Calculated properties

Calculations on the (11-20) surface of InAl3As2Sb2 (R3m) (8.5 Å film) with HSE06 hybrid DFT yield a calculated smallest direct gap of 1.875 eV. Calculations on the (100) surface of Ti5In2Sb (I4/mmm) (4.1 Å film) with HSE12s yield a density of states within about 0.2 eV of the Fermi level of 0.585 states/eV per atom. With GW (G0W0@r2SCAN), we obtain for a Sn(As) center in AsOF (#33) (1 in 8) (remark: doubtful) a calculated widest gap near the Fermi level of 2.983 eV. With r2SCAN meta-GGA, we obtain for Co8CN3 (C2/m) a density of 8.117 g/cm³, a mean distance to the nearest neighbour of 1.867 Å, a lattice constant a of 8.515 Å, a lattice constant b of 5.630 Å, a lattice constant c of 6.156 Å and a β of the conventional cell of 133.2 °.